Simulation summary

compound, space group, theory, remark, calculated bandgap [eV], experimental value
Ta2O5, Pbam, hybrid DFT (HSE06), -, 4.6, Ta2O5 (phase not stated): band gap 4.2 eV (300 K)
Ce₄Tm₁₁S₂₂, "C2/m, No. 12", hybrid DFT (HSE06), 4f levels left out, 0.0, -